DFT results

formula; space group; system; method; remark; result
TaF5 adsorbed on α-cristobalite SiO2(101) with 2.4 OSiMe3 and 2.4 OH per nm²; -; coverage 0.61 per nm², intact; rev-vdW-DF2//r2SCAN+rVV10; "not checked against measurements; distant slab atoms move, so it may depend on the cell's size; one of several forms of this termination; counts from the monomer, though the vapour can be largely dimers"; E_ads (negative for stable adsorption) -0.94 eV
clean (001) face of TiSi2 in the C54 structure; -; "Cl atom (bonded to Si, and to Ti of the surface; Cl-Si 2.17 Å, Cl-surface Ti 2.64 Å) of intact adsorbed Si2Cl6, 0.64 nm⁻² coverage"; r2SCAN ΔSCF on r2SCAN+rVV10 geometries; "not checked against measurements; the thin slab distorts; the surface is metastable, as it has a lower form; partly dissociated, with a bond stretched by over 18%; at best metastable, as a reacted form is lower; a bond of the surface opens"; "chemical shift of the chlorine 2p3/2 binding energy relative to chlorine bonded to silicon in Si2Cl6 vapour, corrected by adding the work function of the adsorbate-free surface -2.73 eV; initial-state contribution to the chlorine 2p3/2 chemical shift from chlorine bonded to silicon in Si2Cl6 vapour, corrected by adding the adsorbate-free substrate's work function -0.24 eV; final-state contribution to the Cl 2p3/2 core-level shift relative to Cl bonded to Si in gas-phase Si2Cl6, with the work function of the adsorbate-free surface added -2.49 eV"
surface reaction C2H4_ads → CH2CH_ads + H_ads on single-crystal Ru(10-15); -; -; optB88-vdW//rev-vdW-DF2; not checked against measurements; ΔE of reaction with adsorbates at infinite separation 0.12 eV
interstitial H near the SiO2/Si0.75Ge0.25(110) interface, with the Si0.75Ge0.25 strained to Si; -; 0.6 Å into the Si0.75Ge0.25 from interface 2, bonded to 1 O at charge +1, bonded to 1 Si at charge -1; HSE06 hybrid DFT; "one site in one model; one charge is only metastable; its depth differs with its charge; this method missed its lab check; includes rebonding"; "vertical charge transition level above the Si0.75Ge0.25 VBM (charge 0 → +1) -0.23 eV; E_rel (q: 0 → +1, after the vertical transition) 1.14 eV; configuration-coordinate difference ΔQ between the +1 and 0 charge states 6.5 amu^½ Å"
β-N4Si3; -; Si self-interstitial (Si_i), total magnetization (μB): 1 for q = -3, 0 for q = -4, metastable minimum for q = -4; HISS; "an unsure charge correction; such values missed their lab check"; "Franck–Condon shift dFC in charge state -3, from the geometry of charge state -4 0.67 eV; Huang–Rhys factor S for relaxation in charge state -3 from the geometry of charge state -4 8.6; 1D effective phonon energy ħΩ, charge -3, -3/-4 CCD 66 meV; Franck–Condon shift dFC in charge state -4, from the geometry of charge state -3 0.65 eV; Huang–Rhys factor S for relaxation in charge state -4 from the geometry of charge state -3 8.3; 1D effective phonon energy ħΩ, charge -4, -3/-4 CCD 66 meV"
CO2* on Si-terminated CoSi2(111) precovered by CO* at 3.6 nm⁻²; -; 1.12 nm² surface supercell; rev-vdW-DF2; -; "nearest-neighbour O_ads–Si_surf distance 1.82 angstrom; nearest-neighbour C_ads–Co_surf distance 1.87 angstrom; nearest-neighbour C_ads–Si_surf distance 2.23 angstrom; O–C bond length in the adsorbate 1.31 angstrom"
InGaZnO4 (indium gallium zinc oxide); P2/m; pair made of Si on the Ga site and N on the O site (SiGa–NO), Ga and Zn ordered in rows, charge +1, spin 1/2, on the O site with 2 Ga and 2 Zn at a mean 2.03 Å, about C1 symmetry, nucleus: Zn with 4 O at 1.94 to 1.98 Å, 2.59 Å from the atom with the most spin; r2SCAN on HSE06 geometries; the isotropic part lacks core polarization; "a_iso(⁶⁷Zn) -15.8 MHz; Zn-67 anisotropic HFCC A_dip (A∥ = A_iso + 2A_dip) 1.97 MHz"
Si; -; Fe at an interstitial site (Fe_i), charge +1, spin 3/2, about C3v symmetry, nucleus: Si with 4 Si at 2.35 to 2.36 Å, 4.56 Å from the atom with the most spin, mean of 3 alike; r2SCAN on HSE06 geometries; -; Voronoi atomic spin population ρ 0.007 electrons
bare W(110); -; reaction HfCp(NMe2)3 → Hf(C5H5)(NMe2)2* + NMe2* (HfCp(NMe2)3 = (cyclopentadienyl)tris(dimethylamido)hafnium), 1.13 nm² cell; r2SCAN+rVV10; "this method missed its lab check on barriers; crowded by its periodic images"; transition-state energy relative to the separated reactants -2.97 eV
V_O in a-In-Ga-Zn-O (In:Ga:Zn = 2:1:3); -; model 6 (162 atoms/cell); DD-PBE0 + transition-state theory with r2SCAN prefactors; "a learned potential made the glass; not checked against measurements"; log10 D (cm²/s) at 200 °C, EF at the CBM, with trapping in charge state 0 -15.4
(1,3-cyclohexadiene)(methylcyclopentadienyl)iridium adsorbed on bare Cu(111); -; molecularly adsorbed at 0.67 per nm²; r2SCAN+rVV10; -; "nearest nonbonded approach of adsorbate H to surface Cu 2.37 angstrom; largest-magnitude change in Ir-C bond length on adsorption (signed) 0.015 angstrom"
clean Rh(111) surface; -; "C atom (in C4H4S; bonded to H, C and S, and to Rh of the surface) of reacted thiophene (rearranged), 1.01 nm⁻² coverage"; r2SCAN ΔSCF on r2SCAN+rVV10 geometries; "not checked against measurements; other products may be lower"; "core-level C 1s binding-energy shift (relative to C bonded to H, C and S in gaseous thiophene, after adding the adsorbate-free surface's work function) -1.50 eV; initial-state part of the C 1s shift (relative to C bonded to H, C and S in gaseous thiophene, after adding the adsorbate-free surface's work function) 1.50 eV; final-state (screening) part of the C 1s shift (relative to C bonded to H, C and S in gaseous thiophene, after adding the adsorbate-free surface's work function) -3.00 eV"